DFT results

Compound & Symmetry & Theory & Remark & Heat of formation [eV atom⁻¹] \\
\hline
K₄SeSO₆ & P3m1 & r²SCAN+D3(BJ) & - & -1.78 \\
Y$_{2}$CuZnSb$_{2}$O$_{2}$ & P$\bar{4}$m2, No. 115 & BEEF-vdW & - & -1.70 \\
SrMgBiH & P4/nmm, No. 129 & PBEsol & - & -0.63 \\
AlB3P3As & Pm & RPA@r²SCAN & - & -0.25 \\
MnFeIrSn & Pmmm, No. 47 & LDA & doubtful & 0.06 \\
La$_{2}$Y$_{2}$GePTe$_{2}$ & P2/m, No. 10 & r²SCAN+D3(BJ)+SOC & - & -1.66 \\
VIrGe & F$\bar{4}$3m, No. 216 & r2SCAN & - & -0.56 \\
HfTaAg & P4/nmm & MACE-MPA-0 (machine-learned potential) & - & -0.05 \\
Lu$_{2}$ScSn$_{3}$O$_{6}$ & C2/m, No. 12 & LDA & doubtful: it includes the strain energy of another functional's geometry & -2.76 \\
MnHgS$_{2}$ & Pmc2$_{1}$, No. 26 & r2SCAN & not the ground state & -0.66 \\
CaSrGe & F$\bar{4}$3m, No. 216 & PET-OMat-S (machine-learned potential) & - & -0.55 \\
CsRb2ReO4 & I-4 & HSE06 & - & -1.62 \\
Ta$_{2}$PtTi$_{3}$ & R$\bar{3}$m, No. 166 & r²SCAN+SOC & - & -0.38 \\
CuHg2AlS4 & I-42m & LDA & doubtful: it includes the strain energy of another functional's geometry & -0.59 \\
Ta$_{3}$Ga$_{4}$ & Immm, No. 71 & GAM & - & -0.27 \\
chalcopyrite MgGeAs$_{2}$ & - & PBEsol & - & -0.23 \\
Mg$_{2}$Y$_{3}$Sn & P$\bar{3}$m1, No. 164 & PET-OMAD-S (machine-learned potential) & - & -0.38 \\
RbCdSbBr6 & P312 & r2SCAN & - & -1.23 \\
Cu$_{2}$Ag$_{3}$ & C2/m, No. 12 & PBEsol & - & 0.10 \\
Mg$_{2}$OS & Cm, No. 8 & r2SCAN & - & -2.15 \\
Pt$_{2}$Cu$_{3}$Ag$_{3}$ & Fmmm, No. 69 & HSE06 & - & -0.04 \\
BaSr$_{3}$SnGe$_{3}$ & Pmm2, No. 25 & r2SCAN & - & -0.72 \\
Lu$_{2}$Sc$_{2}$S$_{3}$O$_{4}$ & Amm2, No. 38 & optB86b-vdW & doubtful: it includes the strain energy of another functional's geometry & -3.00 \\
ScHAt$_{2}$ & P6$_{3}$/mmc, No. 194 & PET-MAD-S 1.6+D3(BJ) (machine-learned potential) & - & -1.04 \\